ZrPd5Au6 (Cmmm) by r²SCAN => average Bader volume of Zr 12.2 Å^3, average Bader volume of Pd 15.7 Å^3, average Bader volume of Au 18.0 Å^3
Au3Pd2Ba (P6/mmm, hexagonal) by r²SCAN => Fermi-level DOS projected onto Ba 5d orbitals (per eV per Ba atom) 0.21, Fermi-level DOS projected onto Pd 4d orbitals (per eV per Pd atom) 0.14, Fermi-level DOS projected onto Au 5d orbitals (per eV per Au atom) 0.067
Sr2Ag3Zn4In (P-4m2) by r²SCAN => n(Ag 4d) per atom summed over filled states 9.9, barycentre of the filled part of the Ag 4d band referenced to the Fermi energy -5.15 eV, n(Zn 3d) per atom summed over filled states 10, barycentre of the filled part of the Zn 3d band referenced to the Fermi energy -7.48 eV, n(In 5s) per atom summed over filled states 1.6, barycentre of the filled part of the In 5s band referenced to the Fermi energy -5.50 eV
PtTi6Te2 (P-62m, hexagonal) by r²SCAN => unscreened plasma energy of the conduction electrons 2.54 eV, smallest principal Drude plasma energy ħω_p 1.47 eV, position of the lowest plasmon resonance 17.51 eV, −ε′/ε″ (633 nm) 0.14, solar absorptance of an opaque sample 41 %, daylight transmission at 10 nm thickness 23 %
PtMnSe4 (P2/m, monoclinic) by HSE06 => calculated VBM–CBM gap 0.00 eV
LaBaS2F (P4/nmm, tetragonal) by r2SCAN+rVV10 shifted to the HSE06 gap => ordinary refractive index at 589 nm 2.23, RI at 589 nm (along c) 2.37
NiBaSi (Cmce, orthorhombic) by r²SCAN => shortest Ni–Si distance 2.21 angstrom, shortest Ba–Si distance 3.40 angstrom
FeBAs2O6 (C2/c, monoclinic) by r2SCAN+U+rVV10 shifted to the HSE06 gap => RI (589 nm, ⊥ bc plane) 1.91, refractive index for 589 nm light polarised parallel to the b-axis 2.05, RI at 589 nm (along c) 2.13
Ga2MoTa3C2 (P3m1, trigonal) by r²SCAN => electric field gradient Vzz at Mo -0.32 ×10²¹ V/m², EFG asymmetry (Mo) 0.00, absolute value of the nuclear quadrupole coupling constant of molybdenum 0.168 MHz, frequency of the uppermost Mo NQR line 0.050 MHz
IrCaAs (P2_13, cubic) by r²SCAN => absorptive part of the interband relative permittivity at 0.5 eV 20, absorptive part of the interband relative permittivity at 0.75 eV 23, absorptive part of the interband relative permittivity at 1 eV 29, absorptive part of the interband relative permittivity at 1.25 eV 25, absorptive part of the interband relative permittivity at 1.5 eV 16, absorptive part of the interband relative permittivity at 2 eV 18
ScZr2Au (P4mm) by r²SCAN => bulk modulus K 96 GPa
Pt2PdMg4 (R-3m, rhombohedral) by r²SCAN => reflectance at a wavelength of 450 nm 63 %, reflectance at a wavelength of 550 nm 65 %, reflectance at a wavelength of 633 nm 68 %, reflectance at a wavelength of 650 nm 69 %
MoTa2Si6 (C222, orthorhombic) by r²SCAN => average imaginary part of the interband relative permittivity (800–2500 nm) 18
V2TaSnO8 (Cmmm, orthorhombic) by r2SCAN+U => absorptive part of the interband relative permittivity at 0.5 eV 2.4, absorptive part of the interband relative permittivity at 0.75 eV 0.83, absorptive part of the interband relative permittivity at 1 eV 0.86, absorptive part of the interband relative permittivity at 1.25 eV 0.59, absorptive part of the interband relative permittivity at 1.5 eV 0.47, absorptive part of the interband relative permittivity at 2 eV 0.61
Ga2CdBr2Cl2 (C2/m, monoclinic) by r2SCAN+rVV10 => average volume per atom 27.6 Å3/atom
Y2IrCu3Ga4 (P-4m2) by r²SCAN => absorption cross section per particle volume (C_abs/V) for a small sphere immersed in water, 400 to 700 nm 22 μm²/μm³, absorption cross section per particle volume (C_abs/V) for a small sphere immersed in water, 700 to 1350 nm 4.8 μm²/μm³